First-principles data

We ran DFT-HSE06 on Y3Sc3AsS5 (Cm) and found that its D(E) averaged from about 0.4 eV below to about 0.4 eV above E_F is 0.371 states/eV per atom. We ran rVV10 on Bi₂Ge₃S₃Te₃ (R3m) and found that its D(E) averaged from about 0.4 eV below to about 0.4 eV above E_F is 0.316 states/eV per atom. We ran DFT-PBEsol on Ni₃Pu (R3̄m) (remark: doubtful) and found that its D(E) averaged from about 0.4 eV below to about 0.4 eV above E_F is 2.133 states/eV per atom. We ran DFT-HSE06 on Co₃IrMo₄Rh₈ (Cm) and found that its D(E) averaged from about 0.4 eV below to about 0.4 eV above E_F is 0.423 states/eV per atom, its spin polarization around the Fermi energy is 12.25 % and its highest spin moment of any atom is 2.234 μB. We ran AM05 on HfIn₂Pt₁₂Zr (I4/mmm) and found that its D(E) averaged from about 0.4 eV below to about 0.4 eV above E_F is 0.492 states/eV per atom. We ran mTASK on Cu₃In₈Ir (Pm3̄m) (at 4.5 GPa) (remark: doubtful) and found that its D(E) averaged from about 0.4 eV below to about 0.4 eV above E_F is 0.355 states/eV per atom. When La₄Zn₃ (R3̄) is calculated with HISS, the D(E) averaged from about 0.4 eV below to about 0.4 eV above E_F is 0.915 states/eV per atom. We ran DFT-PBEsol on Nb10Pb7 (P-31m) (-2.4% biaxial strain in the (0001) plane) and found that its D(E) averaged from about 0.4 eV below to about 0.4 eV above E_F is 0.692 states/eV per atom, its E_strain is 13.16 meV per atom and its average in-plane stress (tensile positive) is -4.029 GPa. When Al₄C₄FeMnMo₆ (Cm) is calculated with DFT-r2SCAN, the D(E) averaged from about 0.4 eV below to about 0.4 eV above E_F is 0.459 states/eV per atom, the spin polarization around the Fermi energy is -16.64 % and the highest spin moment of any atom is 2.228 μB. We ran rev-vdW-DF2 on Se₃SnTe₅Ti₃ (P3m1) (on the lattice of Ti3VSe3Te5) and found that its D(E) averaged from about 0.4 eV below to about 0.4 eV above E_F is 0.675 states/eV per atom. We ran rMS-RPBEl on AuMn (Pm3̄m) (remark: doubtful: the cell's symmetry or starting geometry may have kept it from a lower structure) and found that its D(E) averaged from about 0.4 eV below to about 0.4 eV above E_F is 0.459 states/eV per atom and its highest spin moment of any atom is 4.027 μB. As measured, AuMn (CsCl type, tetragonally distorted at room temperature, P4/mmm) has an ordered moment of 4.6 μB (for Mn, extrapolated to 0 K). When HfZr6N7 (R-3m) is calculated with OFR2, the D(E) averaged from about 0.4 eV below to about 0.4 eV above E_F is 0.335 states/eV per atom. We ran PBEsol+SOC on Mg₈RhU₂ (P4/mmm) and found that its D(E) averaged from about 0.4 eV below to about 0.4 eV above E_F is 1.649 states/eV per atom, its highest spin moment of any atom is 2.210 μB and its highest atom-resolved orbital moment m_L in absolute value is 3.583 μB. When BaO₆Sb₄ (P4/mmm) is calculated with DFT (LDA), the D(E) averaged from about 0.4 eV below to about 0.4 eV above E_F is 0.135 states/eV per atom. We ran DFT-PBEsol on As₂BiY₃ (P3̄m1) (P3m1 order with 33% unlike pairs) (remark: doubtful: a label or description may not fit the structure that was computed) and found that its D(E) averaged from about 0.4 eV below to about 0.4 eV above E_F is 0.217 states/eV per atom and its configurational energy relative to the ordered P3̄m1 structure containing 33% unlike pairs is 0.660 meV per atom. When Fe₃SSe₃ (R3̄m) is calculated with SCAN, the D(E) averaged from about 0.4 eV below to about 0.4 eV above E_F is 0.867 states/eV per atom, the spin polarization around the Fermi energy is -15.74 % and the highest spin moment of any atom is 3.016 μB. When Li2RuO3 (C2/m) (C2 order with 50% unlike pairs) is calculated with DFT-PBEsol, the D(E) averaged from about 0.4 eV below to about 0.4 eV above E_F is 0.490 states/eV per atom and the ΔE relative to the Immm configuration is -13.57 meV per atom. We ran vdW-DF-C09 on In3N2Sb (P31m) (+2% uniaxial strain along [0001], other dimensions held) and found that its D(E) averaged from about 0.4 eV below to about 0.4 eV above E_F is 0.228 states/eV per atom. We ran rev-vdW-DF2 on MoReSe4 (P21/m) and found that its D(E) averaged from about 0.4 eV below to about 0.4 eV above E_F is 0.344 states/eV per atom. When Se₃Ta₄TeTi₄ (I4mm) is calculated with r2SCAN+D3(BJ), the D(E) averaged from about 0.4 eV below to about 0.4 eV above E_F is 0.575 states/eV per atom, the VRH shear modulus G is 47.65 GPa, the aggregate Young's modulus Y (VRH) is 116.9 GPa, the elastic constant C13 is 27.73 GPa, the elastic constant C33 is 63.62 GPa and the elastic constant C44 is 29.99 GPa. We ran DFT-PBEsol on LuScSe₂ (P3̄m1) and found that its D(E) averaged from about 0.4 eV below to about 0.4 eV above E_F is 0.408 states/eV per atom. We ran AM05 on AuIn2 (Pnma) (+1.6% biaxial strain in the (100) plane, other dimensions held) and found that its D(E) averaged from about 0.4 eV below to about 0.4 eV above E_F is 0.406 states/eV per atom. When Ti4InO3 (P63/mmc) is calculated with SCAN, the D(E) averaged from about 0.4 eV below to about 0.4 eV above E_F is 0.552 states/eV per atom. We ran vdW-DF2 on Cu₂HgPbS₃Se (Cm) and found that its D(E) averaged from about 0.4 eV below to about 0.4 eV above E_F is 0.396 states/eV per atom. We ran HISS on Sc3Pd2Cu (P-3m1) and found that its D(E) averaged from about 0.4 eV below to about 0.4 eV above E_F is 0.500 states/eV per atom. When Cu₆InO₈ (Fm3̄m) is calculated with DFT-r2SCAN, the D(E) averaged from about 0.4 eV below to about 0.4 eV above E_F is 0.438 states/eV per atom. When B₃Fe₄ (C2/c) (+3% shear strain between [001] and [010]) is calculated with DFT-PBEsol, the D(E) averaged from about 0.4 eV below to about 0.4 eV above E_F is 0.687 states/eV per atom, the spin polarization around the Fermi energy is -31.00 %, the highest spin moment of any atom is 1.719 μB, the E_strain is 2.977 meV per atom and the shear component of the stress tensor is 3.831 GPa. When FeInIr₂ (P4/mmm) (P4/mmm order with 67% unlike pairs) is calculated with r2SCAN-L, the D(E) averaged from about 0.4 eV below to about 0.4 eV above E_F is 0.543 states/eV per atom, the spin polarization around the Fermi energy is -35.76 % and the highest spin moment of any atom is 3.163 μB. We ran DFT-r2SCAN on CuGeP₃Si (Cm) (Cm order with 57% unlike pairs) and found that its D(E) averaged from about 0.4 eV below to about 0.4 eV above E_F is 0.168 states/eV per atom and its configurational energy relative to the ordered Cm structure containing 71% unlike pairs is 51.83 meV per atom. We ran DFT-r2SCAN on VTeS (P2/m) (spins alternating (001) planes) and found that its D(E) averaged from about 0.4 eV below to about 0.4 eV above E_F is 0.508 states/eV per atom and its highest spin moment of any atom is 1.440 μB. We ran DFT-r2SCAN on Ca3HfRh8 (P3m1) and found that its D(E) averaged from about 0.4 eV below to about 0.4 eV above E_F is 0.755 states/eV per atom. When S₆Si₅ (C2/m) (+1.6% uniaxial strain along [100]) is calculated with DFT-PBEsol, the D(E) averaged from about 0.4 eV below to about 0.4 eV above E_F is 0.290 states/eV per atom, the E_strain is 1.360 meV per atom and the uniaxial stress (+ tensile, − compressive) is 1.598 GPa.